{"compound": "Mg-Co-Ir-Sn compound MgCoIrSn", "space_group": "#216", "method": "WC", "net magnetic moment μ [μ_B/atom]": 0.06}
{"compound": "InGa6P4As3", "space_group": "#160", "method": "PET-OMat-S (machine-learned potential)", "Hill-averaged shear modulus GH [GPa]": 39.69, "Hill-averaged Young's modulus [GPa]": 98.77, "elastic modulus C11 [GPa]": 123.0, "elastic modulus C12 [GPa]": 37.10, "elastic modulus C13 [GPa]": 30.81, "elastic modulus C33 [GPa]": 136.2}
{"compound": "Pt-Cu compound Pt5Cu3", "space_group": "#65", "method": "MACE-MPA-0 (machine-learned potential)", "remark": "without LO-TO splitting", "ω_max(Γ) [1/cm]": 191}
{"compound": "AuSnBi", "space_group": "P-43m", "method": "DFT-LDA", "remark": "doubtful", "electronic density of states near the Fermi level (within about 0.4 eV) [states/eV per atom]": 0.517}
{"compound": "sodium magnesium hydride Na2MgH4", "space_group": "#139", "method": "GGA-PBEsol", "elastic modulus C33 [GPa]": 59.37, "elastic modulus C44 [GPa]": 25.20, "polycrystalline Poisson's ratio ν (Hill average)": 0.201, "polycrystalline longitudinal elastic wave velocity vl [km/s]": 6.611, "polycrystalline shear wave velocity [km/s]": 4.045, "Debye temperature from elastic constants [K]": 576.4}
{"compound": "LuInCl2Br4", "space_group": "#5", "method": "HSE06+D3", "atomic volume [A^3/atom]": 32.7}
{"compound": "PtTiGeSi", "space_group": "P4mm", "method": "MACE-MPA-0 (machine-learned potential)", "formation energy per atom [eV/atom]": -0.52}
{"compound": "cobalt iron nitride CoFe3N4", "space_group": "#25", "method": "vdW-DF2", "remark": "doubtful: it includes the strain energy of another functional's geometry", "total energy with respect to the Pc-ordered phase [meV atom⁻¹]": -1.104}
{"compound": "Mn-Co-Pd-Ni compound MnCoPd2Ni8", "space_group": "#107", "method": "r²SCAN", "atomic volume [A^3/atom]": 11.6}
{"compound": "PtCo2CuRuAl5", "space_group": "#8", "system": "+1.5% strain applied along the [010] axis", "method": "SevenNet-l3i5 (machine-learned potential)", "E(ε) − E(0) [meV atom⁻¹]": 1.445, "uniaxial stress σ (positive in tension) [GPa]": 2.202}
{"compound": "platinum zinc antimonide Pt6ZnSb", "space_group": "#123", "system": "(001)-plane biaxial strain: -1.2%", "method": "PET-OMat-S (machine-learned potential)", "atomic volume [A^3/atom]": 15.9}
{"compound": "Ca-Pt compound CaPt5", "space_group": "#191", "method": "r²SCAN", "atomic volume [A^3/atom]": 18.2}
{"compound": "Mg3SSe2", "space_group": "#156", "method": "r²SCAN", "conduction-band effective mass [mₑ]": 0.24}
{"compound": "SrPdSi2", "space_group": "Cmcm", "method": "HSE", "electronic density of states near the Fermi level (within about 0.2 eV) [states/eV per atom]": 0.320}
{"compound": "MnP-type vanadium monosulfide", "system": "(010)-plane biaxial strain: -1.6%", "method": "GGA-PBEsol", "electronic density of states near the Fermi level (within about 0.2 eV) [states/eV per atom]": 0.867, "E(ε) − E(0) [meV atom⁻¹]": 7.308, "average in-plane stress (tensile positive) [GPa]": -5.608}
{"compound": "Ni-Al-Ag-Cu compound Ni12AlAgCu2", "space_group": "#2", "system": "(010)-plane biaxial strain: +3%", "method": "r²SCAN", "atomic volume [A^3/atom]": 11.4}
{"compound": "Sc3Y2Ga2N7", "space_group": "R3m", "system": "-1.2% biaxial strain in the (0001) plane", "method": "r²SCAN", "conduction-band effective mass [mₑ]": 0.38}
{"compound": "TeSe2", "space_group": "#92", "method": "GGA-PBEsol", "calculated energy band gap [eV]": 0.23}
{"compound": "yttrium scandium aluminum nitride YSc3AlN5", "space_group": "#44", "method": "evGW0@PBEsol", "calculated energy band gap [eV]": 1.21}
{"compound": "ordered Si0.5Ge2.5N4", "space_group": "#6", "method": "HSE", "calculated energy band gap [eV]": 4.23}
{"compound": "IrNi3Cu4", "space_group": "Cmm2", "method": "r²SCAN", "incompressibility [GPa]": 201}
{"compound": "CdZn3S2Se2", "space_group": "#25", "method": "HSE", "cell parameter a [Å]": 3.992, "b [Å]": 4.012, "lattice constant c [Å]": 11.41, "calculated density [g/cm^3]": 4.823, "⟨dNN⟩ [Å]": 2.427}
{"compound": "In-Ga compound InGa2", "space_group": "#139", "system": "(001)-plane biaxial strain: +2%", "method": "HSE", "remark": "doubtful: the k-mesh, or the interpolation on it, may be too coarse", "atomic volume [A^3/atom]": 22.0}
{"compound": "Ni-Ti compound NiTi", "space_group": "#157", "system": "at p = 4 GPa", "method": "r²SCAN", "electronic density of states near the Fermi level (within about 0.4 eV) [states/eV per atom]": 0.904, "spin polarization around the Fermi energy [%]": 21.57, "maximum local spin moment [Bohr magnetons]": 0.370}